Computed values

Rh2YCa (110) (space group P4/mmm), 7.1 Å film by HSE03 -> density of states within about 0.2 eV of the Fermi level 0.544 states/eV per atom
Pt3LaSb (100) (space group I4mm), 6.2 Å film by HSE06 hybrid DFT -> density of states within about 0.2 eV of the Fermi level 0.370 states/eV per atom
Ti2TaNb3 (space group P-1), (100) surface, 10.4 Å film by HSE06 hybrid DFT -> density of states within about 0.2 eV of the Fermi level 0.914 states/eV per atom
La3Rh2In3 (space group C2/m), (010) surface, 7.2 Å film by HSEsol -> density of states within about 0.2 eV of the Fermi level 0.579 states/eV per atom
Ti6NO2 (11-20) (space group P-31m), 7.7 Å film by r²SCAN+D3(BJ) -> density of states within about 0.2 eV of the Fermi level 1.220 states/eV per atom
In4RhSc5 (110) (space group P4/mmm), 8.9 Å film by DFT-LDA (remark: doubtful) -> density of states within about 0.2 eV of the Fermi level 0.914 states/eV per atom
ZrAu2 (space group I4/mmm), (110) surface, 12.5 Å film by DFT-LDA -> density of states within about 0.2 eV of the Fermi level 0.541 states/eV per atom
TaTi (101) (space group P4/mmm), 10.3 Å film by HSE06 hybrid DFT -> density of states within about 0.2 eV of the Fermi level 1.029 states/eV per atom